Compound	System	Method	Remark	Surface-normal component of the infrared intensity per cell [km/mol]
(101) surface of α-cristobalite SiO₂ with 4.9 Q³ silanols/nm²	band of the O-H stretch of weakly hydrogen-bonded OH bonded to Si (one mode per cell) at the reacting site after the step O-H* + Ir(MeCp)(chd) → O-Ir(chd)* + MeCpH (chd = 1,3-cyclohexadiene), slab model with a cell area of 1.6 nm²	r2SCAN+rVV10	not checked against measurements; the product may have lower forms	3.0